DFT results

Q: What does r2SCAN give for AlMgCaSiP (P3m1)?
A: The density ρ is 2.35 g/cc, the energy relative to competing phases is 23 meV/atom and the cohesive energy of the solid is 3.82 eV/atom.

Q: What does r2SCAN give for the (110) face of Al3Ba (Cmcm)?
A: The E_surf is 0.7 J m⁻².

Q: What does r²SCAN+rVV10 give for SmTl2Cl5 (Pnma)?
A: The E_form is -2.0 eV/atom.

Task: estimate the strained cells' levels (r²SCAN, without spin-orbit coupling) result for MoSI (F-43m) (temperature: 900, bands: hse06, carriers: electrons, doping: 19).
Answer: deformation potential Ξ of the conduction band 2.6 eV